Simulation summary

a free-standing (101) film of 6 cation layers cut from tetragonal (P42/nmc) Hf0.5Zr0.5O2 (indexed on a 3.6 × 3.6 × 5.2 Å cell, Hf and Zr in alternate planes, with 2 H2O taken up on each face, doped with 1 Si for Hf per 45 Å² cell, dopants in the middle layers) was studied in r2SCAN+rVV10 (remark: not checked against measurements), where its mean effective coordination number of Si equals 4.0, its mean bond length of Si equals 1.688 Å, its mean Bader charge of Si equals 3.20 e and its mean change in the bond vectors far from the dopants equals 0.08 Å.